triclinic Pt11PdTe6 (P1, no. 1), far pair | r2SCAN+SOC (remark: doubtful: it includes the strain energy of another functional's geometry) | binding energy E_b of the defect pair (negative for attraction) -0.009 eV
triclinic AlMnY3PS6 (P1, no. 1), middle pair | optB88-vdW (remark: not the ground state; doubtful: it includes the strain energy of another functional's geometry) | binding energy E_b of the defect pair (negative for attraction) 0.675 eV
monoclinic Pd2Hf2Te7Cl (Cm, no. 8), far pair | HSE (remark: doubtful: it includes the strain energy of another functional's geometry) | binding energy E_b of the defect pair (negative for attraction) -0.597 eV
orthorhombic Pb25Na2Se27 (Immm, no. 71), close pair | CHGNet 0.3.0 (machine-learned potential) | binding energy E_b of the defect pair (negative for attraction) 0.053 eV
triclinic Au3Pd22Cu2Y9 (P1, no. 1), middle pair | MACE-MPA-0 (machine-learned potential) | binding energy E_b of the defect pair (negative for attraction) 0.006 eV
monoclinic Al12Ga9In3Ge2As22 (Cm, no. 8), far pair | CHGNet 0.3.0 (machine-learned potential) | binding energy E_b of the defect pair (negative for attraction) -0.539 eV
orthorhombic Pd25Nb9Ge2 (Immm, no. 71), middle pair | HISS (remark: doubtful: it includes the strain energy of another functional's geometry) | binding energy E_b of the defect pair (negative for attraction) 0.047 eV
triclinic Sr2Ba2Ge2AsSe7 (P1, no. 1), far pair | HISS (remark: doubtful: it includes the strain energy of another functional's geometry) | binding energy E_b of the defect pair (negative for attraction) -0.180 eV
triclinic In2Sc2K4PO7 (P1, no. 1), middle pair | MS-B86bl (remark: doubtful: it includes the strain energy of another functional's geometry) | binding energy E_b of the defect pair (negative for attraction) -2.100 eV
triclinic BiIn8As9 (P1, no. 1), close pair | SevenNet-0+D3(BJ) (machine-learned potential) | binding energy E_b of the defect pair (negative for attraction) -0.004 eV
orthorhombic InZn11Ru2 (Pmma, no. 51), middle pair | r2SCAN+D3(BJ)-ATM+SOC (remark: doubtful: it includes the strain energy of another functional's geometry) | binding energy E_b of the defect pair (negative for attraction) -0.101 eV
triclinic Bi2In9Y6La3Te16 (P1, no. 1), far pair | r2SCAN+SOC (remark: doubtful: it includes the strain energy of another functional's geometry) | binding energy E_b of the defect pair (negative for attraction) 0.057 eV
monoclinic Ni7MnMg4 (P2/m, no. 10), far pair | DFT-LDA (remark: doubtful: it includes the strain energy of another functional's geometry) | binding energy E_b of the defect pair (negative for attraction) 0.004 eV
rhombohedral Al7GeC4O4 (R3m, no. 160), middle pair | GGA-PBEsol (remark: doubtful) | binding energy E_b of the defect pair (negative for attraction) -1.232 eV
tetragonal Rh25Zr2 (I4/mmm, no. 139), middle pair | GFN1-xTB (tight binding) | binding energy E_b of the defect pair (negative for attraction) -0.006 eV
monoclinic Al5SiAs2Sb4 (Cm, no. 8), far pair | r2SCAN+rVV10 (remark: doubtful: it includes the strain energy of another functional's geometry) | binding energy E_b of the defect pair (negative for attraction) -0.086 eV
Mn7FeAl8 (Fd-3m), far pair | HSE12s (remark: doubtful: it includes the strain energy of another functional's geometry) | binding energy E_b of the defect pair (negative for attraction) -0.014 eV
Fe8NiGa3 (P-1), middle pair | GGA-PBEsol (remark: doubtful: the cells may differ in a second way, such as a distortion that only some of them made, so their differences needn't come from the stated change) | binding energy E_b of the defect pair (negative for attraction) -0.018 eV
BaAl4SeS6 (Pm), close pair | r2SCAN-L (remark: doubtful: it includes the strain energy of another functional's geometry) | binding energy E_b of the defect pair (negative for attraction) 0.011 eV
monoclinic Al4Pt7Sn (Cm, no. 8), middle pair | HSE (remark: doubtful: it includes the strain energy of another functional's geometry) | binding energy E_b of the defect pair (negative for attraction) 0.395 eV
triclinic PtNb6B7 (P1, no. 1), close pair | r2SCAN+SOC (remark: doubtful: it includes the strain energy of another functional's geometry) | binding energy E_b of the defect pair (negative for attraction) -0.319 eV
rhombohedral VTa8N9 (R3m, no. 160), close pair | r²SCAN (remark: doubtful: the cell, or its vacuum, may be too small for this result) | binding energy E_b of the defect pair (negative for attraction) 0.071 eV
triclinic U2SiGeO7N (P1, no. 1), close pair | MACE-MPA-0 (machine-learned potential) | binding energy E_b of the defect pair (negative for attraction) 0.231 eV
triclinic In5Cu10B5Se18Br2 (P1, no. 1), close pair | r²SCAN | binding energy E_b of the defect pair (negative for attraction) -0.623 eV
monoclinic Sn2In22Pd3Y6 (P2, no. 3), far pair | HSE (remark: doubtful: it includes the strain energy of another functional's geometry) | binding energy E_b of the defect pair (negative for attraction) 0.281 eV
rhombohedral Ag13Sc13S2O24 (R-3, no. 148), middle pair | r2SCAN+SOC (remark: doubtful: it includes the strain energy of another functional's geometry) | binding energy E_b of the defect pair (negative for attraction) 1.730 eV
monoclinic TaZr5AsN5 (Cm, no. 8), close pair | DFT-LDA (remark: doubtful: it includes the strain energy of another functional's geometry) | binding energy E_b of the defect pair (negative for attraction) -1.226 eV
Mg7CoGe6O21 (R-3), middle pair | r2SCAN+rVV10 (remark: doubtful: it includes the strain energy of another functional's geometry) | binding energy E_b of the defect pair (negative for attraction) -0.001 eV
monoclinic Gd6AsO8 (Cm, no. 8), far pair | PET-OMat-S (machine-learned potential) (remark: doubtful: the cells may differ in a second way, such as a distortion that only some of them made, so their differences needn't come from the stated change) | binding energy E_b of the defect pair (negative for attraction) -3.964 eV
triclinic Al7Ga6Sr2Si (P1, no. 1), middle pair | HSE12s (remark: doubtful: it includes the strain energy of another functional's geometry) | binding energy E_b of the defect pair (negative for attraction) -0.093 eV
monoclinic Sn5Au3Ni3La3Sb (P2, no. 3), far pair | HSE (remark: doubtful: it includes the strain energy of another functional's geometry) | binding energy E_b of the defect pair (negative for attraction) 0.040 eV
triclinic IrAl7Pd8 (P1, no. 1), close pair | HSE (remark: doubtful: it includes the strain energy of another functional's geometry) | binding energy E_b of the defect pair (negative for attraction) -0.970 eV